Simulation summary

r2SCAN+U gives V3Cu4BaLiO13 [No. 11] (remark: with a line 88% as strong at 642 cm⁻¹) a wavenumber of the most intense infrared absorption band of 812 cm⁻¹.
r2SCAN+U gives Ca2Mn(OH)6 [P21/c] a formation energy per atom of -1.86 eV atom⁻¹.